tetragonal Pd2Au (space group I4/mmm, #139), neutral Au-on-Pd antisite defect, Pd-rich environment, 27 atoms per supercell; DFT (r2SCAN); formation energy: 0.1 eV
cubic Mo6NiRh (space group Pm-3, #200); DFT (r2SCAN); mean atomic volume: 15 Å^3/atom
hexagonal Cs4Rb2SbBi (space group P-6m2, #187), neutral Rb vacancy defect (9-fold site), 32-atom simulation cell, with respect to the elemental phases; DFT-LDA (remark: doubtful: it includes the strain energy of another functional's geometry); formation energy: 1.3 eV
monoclinic YCuAl2 (space group C2/m, #12), neutral Y vacancy defect (20-fold site), 36-atom simulation cell, with respect to the elemental phases; hybrid DFT (HSE06) (remark: doubtful: it includes the strain energy of another functional's geometry); formation energy: 3.9 eV
tetragonal Ca9In4 (space group I4/m, #87), (101) surface, t_film = 4.9 Å; hybrid DFT (HSE06); calculated energy gap: 0.0 eV
Zr3Fe2Au (space group P4/mmm); DFT (PBEsol); calculated energy gap: 0.0 eV
tetragonal Ag2Zn2Sn (space group P4/mbm, #127), Au substituting for Zn, substitution level 1/12; BEEF-vdW; near-Fermi-level density of states (DOS, window half-width ≈ 0.4 eV): 0.288 states/eV per atom
trigonal Rh2Pd7 (space group P-31m, #162), (10-10) surface, t_film = 12.3 Å; DFT (PBEsol); electron work function: 4.8 eV
Ba2H3I (space group P-3m1), (11-20) surface, 6.7 Å film; HLE16; E_vac − E_VBM: 4.8 eV
tetragonal Ba2TlNbO6 (space group I4/m, #87), Mg substituting for Tl, substitution level 1/4; N12 (remark: doubtful: the moment doesn't fit the electron count, so bands are partly filled on this k-mesh); net spin magnetisation per cell: 0.806 Bohr magnetons; largest local spin magnetic moment μ_spin: 0.087 Bohr magnetons
monoclinic ordered Sc2Se0.5S1.5Te (space group Cm, #8); r²SCAN+rVV10; hole eff. mass (directional harmonic avg.): 0.510 m_e; E_mix (ref. Sc2Se2Te and Sc2S2Te, both R3m): 4.956 meV per atom
hexagonal tungsten carbide, Pb substituting for W, substitution level 1/18; MACE-MPA-0 (machine-learned potential); substitution energy: 6.7 eV